compound	space group	case	method	remark	result
tetragonal GaPd2LaMg	I-4m2	Ge replacing Ga (GeGa), 1 of 5 replaced	r2SCAN meta-GGA	-	substitution energy E_sub 0.13 eV
tetragonal V3C2	P4/mbm	-	LAK	-	formation enthalpy -0.41 eV atom⁻¹
orthorhombic Cd3PbSe2S2	Pmm2	-	WC	-	average electron effective mass 0.22 m_0
PdNi2Sn4	C2/m	(001) surface, 5.1 Å film	HSE06 hybrid DFT	-	calculated E_gap 0.00 eV
Ca5MgGa2	Fmmm	neutral Ga-on-Ca antisite (14-fold site), 32-atom cell, from the pure elements	r2SCAN meta-GGA	-	E_f 0.12 eV
trigonal Cu2Ag3	P-3m1	-	DFT (PBEsol)	-	density of states within about 0.4 eV of the Fermi energy 0.305 states/eV per atom
tetragonal ordered In0.2Al0.8N	I-4	-	r2SCAN+SOC	doubtful	m_h* (harmonic average over directions) 0.650 m_0
orthorhombic SnCa3F2	Cmcm	neutral Sn vacancy (VSn), cell size N_atoms = 24	RS-DDH	doubtful	total spin moment per cell 0.500 Bohr magnetons; maximum site-projected spin moment 0.022 Bohr magnetons
FePdNi6	P-6m2	neutral Fe-on-Ni antisite (site 1 of 2), 24-atom cell, from the pure elements	r2SCAN meta-GGA	doubtful: it includes the strain energy of another functional's geometry	E_f -0.25 eV
monoclinic Mo2Ta2SSe7	Pm	Te replacing Se (TeSe) (site 4 of 7), 1 of 14 replaced	PET-MAD-S 1.6 (machine-learned potential)	doubtful: it includes the strain energy of another functional's geometry	substitution energy E_sub 0.78 eV
orthorhombic PtIr5	Cmmm	(100) surface, d_slab = 7.7 Å	MS-B86bl	doubtful: it includes the strain energy of another functional's geometry	surface energy 3.07 J/m^2
tetragonal Ni4TiMg3	P4/mmm	(110) surface, d_slab = 6.3 Å	PET-OMat-S (machine-learned potential)	-	surface energy 1.40 J/m^2
Au5Cu	Amm2	(010) surface, 5.7 Å film	PET-OMat-S (machine-learned potential)	-	surface energy 0.75 J/m^2
orthorhombic ZrSnS3	Pnma	Pb replacing Zr (PbZr), 1 of 8 replaced	r2SCAN meta-GGA	-	lattice parameter a 9.497 angstrom; cell length b 3.769 angstrom; unit-cell parameter c 14.04 angstrom; average distance from the impurity site to the 6 nearest atoms 2.681 angstrom; ΔV_atom/V_atom 0.567 %
orthorhombic Fe2CuGe2	Pmma	neutral antisite Fe on the Ge sublattice (FeGe) (6-fold site), 30-atom simulation cell, with respect to the elemental phases	HSE06 hybrid DFT	doubtful: it includes the strain energy of another functional's geometry	E_f 0.18 eV
orthorhombic Ru2MoZr3Si3	Amm2	-	rSCAN	doubtful: it includes the strain energy of another functional's geometry	formation enthalpy -0.93 eV atom⁻¹
trigonal Al2BPAs2	P3m1	-	HISS+SOC	-	average electron effective mass 0.21 m_0
triclinic AuAs2F12	P-1	Cl replacing F (ClF) (site 5 of 6), 1 of 24 replaced	r2SCAN+D3(BJ)	-	lattice parameter a 5.135 angstrom; cell length b 5.412 angstrom; unit-cell parameter c 8.746 angstrom; average distance from the dopant site to its nearest neighbor 2.244 angstrom; ΔV_atom/V_atom 8.506 %
cubic Al16Ir7Ti6	Fm-3m	neutral Ir vacancy (VIr) (site 1 of 2), cell size N_atoms = 29	r2SCAN+rVV10	-	density of states within about 0.4 eV of the Fermi energy 0.441 states/eV per atom
tetragonal SnNi2La2	P4/mbm	-	HSE06 hybrid DFT	doubtful: it includes the strain energy of another functional's geometry	formation enthalpy -0.57 eV atom⁻¹
rocksalt InTe	-	Sr replacing In (SrIn), 1 of 16 replaced	DFT (PBEsol)	-	lattice parameter a 6.193 angstrom; average distance from the impurity site to the 6 nearest atoms 3.177 angstrom; ΔV_atom/V_atom 1.774 %
triclinic Ga4Au7Y3	P-1	neutral Y vacancy (VY) (site 1 of 2), 28-atom simulation cell, with respect to the elemental phases	HSE06 hybrid DFT	doubtful: it includes the strain energy of another functional's geometry	E_f 2.97 eV
cubic Rh7Ir	Fm-3m	neutral Rh vacancy (VRh) (next to 2 Ir and 10 Rh), cell size N_atoms = 32	r2SCAN+D3(BJ)	-	density of states within about 0.4 eV of the Fermi energy 1.270 states/eV per atom
monoclinic AlNi4Fe	C2/m	(100) surface, d_slab = 3.8 Å	PBEsol+DMFT	-	calculated E_gap 0.00 eV
tetragonal Ba6SbAsCl2Br4	I4/mmm	-	HSE06 hybrid DFT	-	formation enthalpy -2.12 eV atom⁻¹
tetragonal Bi2Ni2ZrMg	I-42d	-	r2SCAN meta-GGA	doubtful: the gap is so narrow that the bands may be inverted	m_h* (harmonic average over directions) 0.221 m_0
trigonal Ga2AgAu2Sc	P-3m1	(11-20) surface, d_slab = 8.9 Å	DFT (PBEsol)	-	density of states within about 0.2 eV of the Fermi energy 0.520 states/eV per atom
SrMgAu2Ge2	P-3m1	(11-20) surface, 8.9 Å film	TM	-	vacuum work function 3.84 eV
hexagonal Ga3Pd2PtMg3	P-62m	(10-10) surface, d_slab = 12.0 Å	r2SCAN meta-GGA	-	avg. NN distance r_NN 2.603 angstrom; geometric slab thickness excluding atomic radii 10.50 angstrom; smallest interatomic separation 2.520 angstrom
RbGeF2Cl	P21/m	(010) surface, 12.0 Å film	r2SCAN meta-GGA	-	ionisation energy 6.14 eV
monoclinic ZrF4	P21/c	(001) surface, d_slab = 11.5 Å	sX-LDA	-	calculated E_gap 7.14 eV
K3NaH4S4	P1	-	evGW0@r2SCAN	-	strong-absorption edge at α = 10 × 10⁴ cm⁻¹ 7.075 eV; reflectivity at 589 nm 4.218 %; refractive index at 589 nm 1.517; extinction coefficient k at 589 nm 0.000; refractive index at 193 nm 1.777; extinction coefficient k at 193 nm 0.126